DFT results

With MACE-MPA-0 (machine-learned potential), we obtain for ordered In0.5Al0.5As0.5Sb0.5 in Pmm2 (remark: without LO-TO splitting) a highest-frequency Γ mode without LO–TO splitting of 310 1/cm. Calculations on ordered Ba0.5Ca0.5CuP in P-3m1 with PET-OMat-S (machine-learned potential) (remark: without LO-TO splitting) yield a highest-frequency Γ mode without LO–TO splitting of 251 1/cm. With GGA-PBEsol, we obtain for Bi2Ti4O11 in C2/m (-0.5% uniaxial strain along [010]) (remark: without LO-TO splitting) a highest-frequency Γ mode without LO–TO splitting of 882 1/cm. Calculations on Ga2AlP3 in I-4m2 (external pressure of 4.5 GPa) with GGA-PBEsol (remark: without LO-TO splitting) yield a highest-frequency Γ mode without LO–TO splitting of 468 1/cm. With SevenNet-l3i5+D3(BJ) (machine-learned potential), we obtain for ordered PbHf0.5Ti0.5O3 in Imm2 (remark: without LO-TO splitting) a highest-frequency Γ mode without LO–TO splitting of 771 1/cm. With GAM, we obtain for ZnCrF6 in R-3 (+2.4% strain applied along the [0001] axis) (remark: without LO-TO splitting) a highest-frequency Γ mode without LO–TO splitting of 583 1/cm. Calculations on Cs2Zn2SnTe4 in C2/m (in the Cs2Cd2SnTe4 lattice) with GGA-PBEsol (remark: without LO-TO splitting) yield a highest-frequency Γ mode without LO–TO splitting of 187 1/cm. Calculations on InGa5P3Sb3 in P3m1 ((11-20) biaxial strain, ε = -2%) with GGA-PBEsol (remark: without LO-TO splitting) yield a highest-frequency Γ mode without LO–TO splitting of 361 1/cm. With GGA-PBEsol, we obtain for B11 TiAu in P4/nmm (+3.38% shear strain between [110] and [001]) (remark: without LO-TO splitting) a highest-frequency Γ mode without LO–TO splitting of 295 1/cm. With MACE-MPA-0 (machine-learned potential), we obtain for Si5C in P3m1 (remark: without LO-TO splitting) a highest-frequency Γ mode without LO–TO splitting of 638 1/cm. With GGA-PBEsol, we obtain for RuAl2 in I4/mmm (remark: without LO-TO splitting) a highest-frequency Γ mode without LO–TO splitting of 449 1/cm. With r²SCAN, we obtain for ordered Mg0.5Hg0.25Zn0.25S in R3m (remark: without LO-TO splitting) a highest-frequency Γ mode without LO–TO splitting of 389 1/cm.